First-principles data

Within r²SCAN, Pd-site Cd (site 2 of 2) in D022 TaPd₃ (1 of 27 replaced) is found to have a substitution energy of 1.21 eV.
Within r²SCAN, Ba substituting for Sr (site 1 of 2) in alpha-SrSiO3 [C2/c] (1 in 6) is found to have a substitution energy of 0.26 eV.
In-site Mg in cubic Ta₃In [No. 223] (1 of 8 replaced) was studied in SG4, where its substitution energy equals 0.99 eV.
Ge-site In (site 2 of 7) in monoclinic Y₄Ge₇ [No. 4] (1 of 28 replaced) was studied in GGA-PBEsol, where its substitution energy equals 0.80 eV.